PBE0-D3(BJ)//ωB97X-D3(BJ) run on gaseous Ni(O2CH)⁻, triplet, anion of: (formato)nickel (remark: the singlet is spin-contaminated, so the true gap is probably about twice this; a ground state's spin is unsure) finished: electronic energy difference (singlet minus triplet) = 0.10 eV
r2SCAN+rVV10 run on amorphous SiO2 surface with 1.4 free OH/nm², etch step (*O)2SiF2 + H2O(g) → (*O)SiF2(OH) + *OH (H2O breaking the Si-O back bond; once the site has reacted with 1 HF), site: Si, initial bonds: F 1.58 Å, F 1.58 Å, O 1.59 Å, O 1.60 Å, bond broken: 1.60 Å, cell area: 1.45 nm² (remark: one patch of a glass that a learned potential made; one site of one small amorphous model; the surface is metastable, as it has a lower form) finished: vacuum-referenced highest occupied eigenvalue of the slab prior to the step = -8.13 eV, E_LUMO − E_vac of the slab before reaction = -2.26 eV, Δμz per cell (TS − initial surface, z pointing out of the surface) = 0.17 e Å
ωB97M-V//ωB97X-D3(BJ) run on gas-phase reaction HCl + cyclo[OSiH2OSiH2OSiH2] → HOSiH2OSiH2OSiH2Cl, second reactant: a molecular model of a siloxane ring of three Si; surface modeled: silica (remark: not checked against measurements) finished: 298 K reaction enthalpy = -7.0 kJ mol⁻¹, reaction free energy ΔG at 100 °C and 1 bar = 31.4 kJ mol⁻¹, reaction free energy ΔG at 200 °C and 1 bar = 42.3 kJ mol⁻¹, reaction free energy ΔG at 300 °C and 1 bar = 53.3 kJ mol⁻¹, reaction free energy ΔG at 400 °C and 1 bar = 64.2 kJ mol⁻¹
HSE06 run on zincblende indium arsenide, Ti_{i} (remark: a lower state may be missing; a charge may not be stable; unreliable, as a larger cell changes the relaxation energy greatly; this method missed its lab check on levels) finished: relaxation energy for hole capture in charge state +2 = 0.28 eV, ⟨ħω⟩ (h⁺ capture, initial q = +2) = 23 meV
PBEsol + Landauer transport run on substitutional Al on the Ru site at the 52.2° Σ75 (3 -4 0)/(2 -11 10) asymmetric grain boundary in CsCl-type RuAl, energetically preferred among the arrangements tried, N_antisite/A = 3.0 nm⁻² (remark: the same calculation in r2SCAN missed its lab check on pure metals' clean boundaries) finished: resistance–area product (RA) = 1.97 fΩ m², mean electron reflection probability for incidence from the (3 -4 0) grain = 72.8 %, mean electron reflection probability for incidence from the (2 -11 10) grain = 72.9 %, conductance per area from the Landauer formula = 0.3706 ×10¹⁵ S/m²
r2SCAN+rVV10 run on β-Si3N4 (0001) with surface densities of 6.0 nm⁻² for NH2 and 6.0 nm⁻² for NH, surface N atom (bonded to H and Si, and to Si of the adsorbate; donating an H bond to N; level with the adsorbate-free surface's top heavy atom) beside the adsorbed product of the step N-SiCl3* + H → N-SiCl2* + HCl (earlier: SiCl4 binds at N-H and loses Cl as HCl), adsorption density 0.67 nm⁻² (remark: the product may have lower forms) finished: N–H bond length = 1.03 Å, N–Si bond length = 1.74 Å, nitrogen–silicon bond distance to the adsorbate = 1.68 Å, length of the hydrogen bond donated to nitrogen, measured between H and the acceptor = 1.90 Å
ωB97M-V//ωB97X-D3(BJ) run on electron-impact dissociative attachment of ZrF3Cl gas forming ZrF2Cl and F⁻ (remark: not checked against measurements) finished: thermochemical threshold Eth(0 K) = 3.29 eV
r2SCAN run on anatase TiO2 (space group I41/amd), Cu on Ti's site, in its lowest form at each charge (remark: the supercell may bias an open shell's anisotropy; not checked against measurements) finished: gradient of formation energy against tensile biaxial strain, (001) plane, charge -1, p-type limit (EF at VBM) = -60 meV/%, dE_f/dε (uniaxial stress ∥ [100], tensile ε > 0, q = -1, EF = E_VBM) = -24 meV/%
B3LYP-D4/C-PCM with no outer waters run on Ge(HPO4)(OH)3⁻ (aq), tetrahedral, singlet, ligand bound by 1 phosphoryl O, protonated at phosphoryl O; ligand, in any protonation state: phosphate finished: r(O–H) for the most positive H = 0.972 Å, ZPVE = 178.8 kJ mol⁻¹, Ge coordination number = 4
r2SCAN+rVV10 run on hydroxylated α-Al2O3(0001) surface with 15.3 bridging OH groups per nm², band of the Hf-O stretch of O bonded to two Al and Hf (mixed with the skeletal bend at Al bonded to six O; Al-O stretch of O bonded to two Al and Hf; one mode per cell) at the reacting site before the step O-HfCl3* + H2O → O-HfCl2(OH)* + HCl (earlier: HfCl4 binds at O-H and loses Cl as HCl), in-plane cell area of 1.4 nm² finished: d_avg of the bonds involved in the stretching mode = 1.979 Å, axial component of the bond's Cartesian interatomic force constant = 14.5 eV/Å², fraction of the band's vibrational character from the assigned motion = 34 %
harmonic transition-state theory on RPBE//rev-vdW-DF2 run on TaN(10-11) surface reaction Ta(NH2)I* → Ta(NH)I* + H* (ε phase, N-terminated slab) finished: log10(k1/s⁻¹), forward step, T = 200 °C = 4.4, log10(k1/s⁻¹), forward step, T = 300 °C = 5.9, log10(k1/s⁻¹), forward step, T = 400 °C = 7.0, log10(k_rev/s⁻¹) at 300 °C, per site at unit coverages = -3.6
transition-state theory on r2SCAN+rVV10 run on Cu2O(100) with 5.6 bridging OH per nm² (a model of copper's native oxide), reaction O-H* + Hf(NMe2)4 → O-Hf(NMe2)3* + HNMe2 (Hf(NMe2)4 = tetrakis(dimethylamido)hafnium) at a full inhibitor layer of aniline (bound by aniline + OH* → C6H6N* + H2O; 4.2 per nm²), 1.43 nm² cell, gas at 10 Pa (remark: not checked against measurements; from a constrained structure, not a true saddle; the final products' energy is unknown; with estimated vibrations) finished: log10 of the net turnover frequency in s⁻¹ at 150 °C, neglecting competing reactions = -49.2, log10 of the net turnover frequency in s⁻¹ at 250 °C, neglecting competing reactions = -40.8, log10 of the net turnover frequency in s⁻¹ at 350 °C, neglecting competing reactions = -35.1
HSE06 on r2SCAN geometries run on amorphous InGaZnO4 (a-InGaZnO4), O atom (bonded to 1 In, 1 Ga and 1 Zn; 2.44 Å from the defect) at an O vacancy holding two H (charge 0; as two H on metals; the missing O was bonded to 1 In, 1 Ga and 1 Zn; nearest metals Ga at 1.9 Å, Zn at 2.3 Å, In at 2.5 Å, Ga at 2.8 Å and Ga at 3.1 Å) (remark: such values missed their lab check; a learned potential made the glass; includes a lasting rearrangement of the glass) finished: ¹⁷O QCC (C_Q) = 5.15 MHz
LAK on r2SCAN geometries run on amorphous In2O3 (a-In2O3), O atom (bonded to 4 In; 3.23 Å from the defect) at interstitial H (charge -1; as a hydroxyl; nearest metals In at 2.6 Å, In at 2.7 Å, In at 2.8 Å, In at 2.9 Å and In at 3.0 Å) (remark: such values missed their lab check; a learned potential made the glass; metals trap two of the electrons, and in HSE06 such forms are almost never as stable as charge +1; includes a lasting rearrangement of the glass) finished: ¹⁷O QCC (C_Q) = 3.24 MHz
LAK on r2SCAN geometries run on non-crystalline In–Ga–Zn oxide with [In]:[Ga]:[Zn] = 10:1:1, O atom (bonded to 3 In; 2.94 Å from the defect) at interstitial H (charge +1; as a hydroxyl; nearest metals Zn at 2.2 Å, In at 2.5 Å, In at 2.6 Å, In at 2.7 Å and In at 2.9 Å) (remark: such values missed their lab check; a learned potential made the glass; the sign means little, as η is near 1) finished: ¹⁷O QCC (C_Q) = 4.38 MHz
ωB97X-D3(BJ) run on gaseous Ru(CO)(PF3), name: carbonyl(trifluorophosphine)ruthenium (remark: a ground state's spin is unsure) finished: Hirshfeld charge of the ruthenium atom = 0.19 e, total Hirshfeld charge of the carbon monoxide ligand = -0.15 e, PF3 Hirshfeld charge = -0.04 e